1. gas-phase reaction Ru(Me-amd)2(CO)2 → Ru(Me-amd)(CO)2 + Me-amd, Me-amd: N,N'-dimethylacetamidinate: a collision-limit estimate on CCSD(T)//PBE0-D3(BJ) with Lindemann falloff (remark: not checked against measurements; the program warned about an electronic state) decadic logarithm of the maximum rate coefficient in s⁻¹ at 300 °C in 100 Pa of N2 -9.1
2. the gas-phase reaction SiI3CH2CHCH2 → SiI2CH2CHCH2 + I: a collision-limit estimate on ωB97M-V//PBE0-D3(BJ) with Lindemann falloff (remark: not checked against measurements) decadic logarithm of the maximum rate coefficient in s⁻¹ at 300 °C in 100 Pa of N2 -9.2
3. gas-phase reaction AlH2(CH3) → AlH(CH3) + H: a collision-limit estimate on ωB97M(2)//PBE0-D3(BJ) with Lindemann falloff (remark: not checked against measurements) decadic logarithm of the maximum rate coefficient in s⁻¹ at 300 °C in 100 Pa of N2 -16.2
4. gas-phase reaction CH3N(CH3)CH2CHCH2 → CH3N(CH3)CHCHCH2 + H: a collision-limit estimate on r2SCAN-D4//PBE0-D3(BJ) with Lindemann falloff (remark: not checked against measurements) decadic logarithm of the maximum rate coefficient in s⁻¹ at 300 °C in 100 Pa of N2 -9.6